Computed values

1. triclinic Cu3 Ge4 Na2 O12 (P1̄): DFT-r2SCAN mean on-site interatomic force constant (IFC) for Na 63 N/m, mean on-site interatomic force constant (IFC) for Cu 225 N/m, mean on-site interatomic force constant (IFC) for Ge 568 N/m, mean on-site interatomic force constant (IFC) for O 264 N/m
2. orthorhombic O5 Sn2 Zn1 (Cmcm), electrons: HSE06 + SOC S at carrier concentration 1e+18 cm⁻³ and T = 600 K -412 μV/K, S at carrier concentration 1e+19 cm⁻³ and T = 600 K -221 μV/K, S at carrier concentration 1e+20 cm⁻³ and T = 600 K -74 μV/K
3. tetragonal Al1 Cu1 Mg2 Se4 (I4̄2m): DFT-r2SCAN √⟨u_c²⟩ of Cu at 298 K 0.149 Å, rms thermal displacement of Cu atoms normal to the c axis at 298 K 0.140 Å, √⟨u_c²⟩ of Mg at 298 K 0.116 Å, rms thermal displacement of Mg atoms normal to the c axis at 298 K 0.118 Å, √⟨u_c²⟩ of Al at 298 K 0.100 Å, rms thermal displacement of Al atoms normal to the c axis at 298 K 0.103 Å
4. tetragonal Cu2 Mn1 Si1 Te4 (I4̄2m): DFT-HSE06 electronic contribution to the dielectric constant 8.61, RI 2.93, birefringence Δn 0.104, below-gap reflectance 0.242, clamped-ion polarisability 36.8 Å³ per formula unit
5. triclinic ordered Hf₀.₂₅Zr₀.₇₅O₂ (P1̄), at 300 kelvin: DFT-r2SCAN lattice thermal conductivity (kL) 8.5 W/mK, monoisotopic lattice thermal conductivity 8.5 W/mK, phonon thermal conductivity κph in grains of size 100 nm 5.8 W/mK, lattice thermal diffusivity (D_lat) 3.2 mm²/s, CV/V 2.67 MJ/(m³ K), anharmonic phonon line width in % of frequency (heat-capacity-weighted average) 1.6
6. C2H2O4Pb (P212121): r2SCAN+rVV10 and r2SCAN maximum longitudinal piezoelectric stress coefficient 0.13 C/m2, longitudinal d_max 3.7 pC/N, max. shear d coefficient 18.4 pC/N, magnitude of the piezoelectric charge constant under hydrostatic pressure 0.0 pC/N, maximum g33 over all directions 27.6 mV m/N, maximum thickness-mode electromechanical coupling coefficient k_t² 0.2 %
7. monoclinic Co1 In1 La2 O6 (P2₁/c): r2SCAN+U calculated minimum vertical gap between the valence and conduction bands 2.58 eV
8. orthorhombic Bi2 Mg1 Na2 Sr1 (Pmc2₁), at 300 kelvin: r2SCAN+rVV10 frequency ω at which the normalized cumulative κL reaches 50% 26 1/cm, frequency ω at which the normalized cumulative κL reaches 90% 72 1/cm
9. orthorhombic F2 O4 V3 (Pmn2₁): PBEsol+U electronic contribution to the dielectric constant 11.5, ionic permittivity 10.6, RI 3.39, birefringence Δn 1.000, below-gap reflectance 0.297, clamped-ion polarisability 17.5 Å³ per formula unit
10. BaHgS2 (Pmc21), holes: r2SCAN + SOC S at carrier concentration 1e+18 cm⁻³ and T = 600 K 696 μV/K, S at carrier concentration 1e+19 cm⁻³ and T = 600 K 498 μV/K, S at carrier concentration 1e+20 cm⁻³ and T = 600 K 302 μV/K, S at carrier concentration 1e+21 cm⁻³ and T = 600 K 114 μV/K
11. orthorhombic Bi2 O9 Sr1 Ta2 (Cmc2₁): r2SCAN and r2SCAN+rVV10 wavenumber of the highest-lying longitudinal polar phonon 950 1/cm
12. ZnGeAsP (Cc): DFT-r2SCAN dNN(Ge–P) 2.34 Å, dNN(Zn–P) 2.36 Å, dNN(Ge–As) 2.43 Å
13. hexagonal Ba1 S1 Se1 Sn1 (P6₃mc): r2SCAN+rVV10 and r2SCAN position of the strongest infrared absorption band 283 1/cm, IIR of the strongest band 494 km/mol, total infrared intensity 1349 km/mol, wavenumber of the highest-lying longitudinal polar phonon 330 1/cm
14. monoclinic Cs3 H1 O8 Se2 (P2₁/m): DFT-r2SCAN mean vibrational wavenumber of the Cs sublattice 60 1/cm, mean vibrational wavenumber of the H sublattice 1535 1/cm, mean vibrational wavenumber of the Se sublattice 319 1/cm, mean vibrational wavenumber of the O sublattice 416 1/cm
15. BeCdSn2As4 (I-4), holes: HSE06 + SOC S at carrier concentration 1e+18 cm⁻³ and T = 300 K 354 μV/K, S at carrier concentration 1e+19 cm⁻³ and T = 300 K 200 μV/K, S at carrier concentration 1e+20 cm⁻³ and T = 300 K 95 μV/K, S at carrier concentration 1e+21 cm⁻³ and T = 300 K 37 μV/K
16. triclinic As1 Bi1 Ni1 O5 (P1̄), at 300 kelvin: r2SCAN+U lattice thermal conductivity (kL) 4.9 W/mK, monoisotopic lattice thermal conductivity 4.9 W/mK, phonon thermal conductivity κph in grains of size 100 nm 3.0 W/mK, lattice thermal diffusivity (D_lat) 2.0 mm²/s, CV/V 2.41 MJ/(m³ K), anharmonic phonon line width in % of frequency (heat-capacity-weighted average) 1.9
17. tetragonal Pt1 S1 (P4₂/mmc), at 600 kelvin: DFT-r2SCAN percentage ratio of third-order to harmonic forces under classical thermal sampling 18, 100 × τ_4ph⁻¹/τ_total⁻¹ for heat-carrying modes 17, off-diagonal contribution to lattice thermal conductivity in percent 0.00
18. tetragonal Au1 K1 Se2 (P4/mbm), electrons: HSE06 + SOC S at carrier concentration 1e+18 cm⁻³ and T = 300 K -644 μV/K, S at carrier concentration 1e+19 cm⁻³ and T = 300 K -446 μV/K, S at carrier concentration 1e+20 cm⁻³ and T = 300 K -255 μV/K, S at carrier concentration 1e+21 cm⁻³ and T = 300 K -102 μV/K
19. monoclinic Br4 Ga1 Li1 (P2₁/c), electrons: r2SCAN + SOC S at carrier concentration 1e+18 cm⁻³ and T = 300 K -430 μV/K, S at carrier concentration 1e+19 cm⁻³ and T = 300 K -238 μV/K, S at carrier concentration 1e+20 cm⁻³ and T = 300 K -84 μV/K, S at carrier concentration 1e+21 cm⁻³ and T = 300 K -48 μV/K
20. TiNi2Cu (Pmmn): DFT-r2SCAN vibrational Helmholtz energy A_vib at 50 K 37 meV atom⁻¹, vibrational Helmholtz energy A_vib at 100 K 35 meV atom⁻¹, vibrational Helmholtz energy A_vib at 200 K 21 meV atom⁻¹, vibrational Helmholtz energy A_vib at 298 K -4 meV atom⁻¹, vibrational Helmholtz energy A_vib at 600 K -121 meV atom⁻¹, vibrational Helmholtz energy A_vib at 1000 K -335 meV atom⁻¹
21. cubic Al1 Fe2 V1 (Fm3̄m): DFT-r2SCAN static dielectric constant 72
22. ZnPdGaO4 (C2/m): DFT-r2SCAN Zn a-axis RMS displacement at 298 K 0.072 Å, rms displacement u_rms of Zn along [010] at T = 298 K 0.081 Å, √⟨u_c²⟩ of Zn at 298 K 0.078 Å, Pd a-axis RMS displacement at 298 K 0.058 Å, rms displacement u_rms of Pd along [010] at T = 298 K 0.060 Å, √⟨u_c²⟩ of Pd at 298 K 0.064 Å
23. orthorhombic O4 Sc1 Ta1 (Pnc2): DFT-r2SCAN powder d_eff 2.68 pm/V, largest second-harmonic generation d coefficient for all-parallel polarisations 3.60 pm/V, Miller's delta 0.052 pm/V
24. orthorhombic B1 Ca2 F1 N2 (Pnma): DFT-HSE06 electronic contribution to the dielectric constant 3.32, RI 1.82, birefringence Δn 0.157, below-gap reflectance 0.085, clamped-ion polarisability 8.64 Å³ per formula unit